DFT results

According to r2SCAN molecular dynamics, the recoil ejection of MoCl from the surface of initially bare Mo(100), then modified (added Cl: 1.3 per nm²) (kick along the outward normal to the group MoCl as a whole with ligands that it shared with its neighbours, which has 9 Mo-Mo and 1 Cl-Mo bonds to the surface and whose Mo lies 2.11 Å below the highest atom, 0.79 nm² cell at 0 K, one trajectory after a recoil of 8.232 eV) has a force pulling the MoCl back (at 15.9 fs) of 3.97 eV/Å, a force pulling the MoCl back (at 33.59 fs) of 2.94 eV/Å, a force pulling the MoCl back (at 53.54 fs) of 2.27 eV/Å, a force pulling the MoCl back (at 76.5 fs) of 1.76 eV/Å, a force pulling the MoCl back (at 101.5 fs) of 1.47 eV/Å and a force pulling the MoCl back (at 131 fs) of 1.24 eV/Å.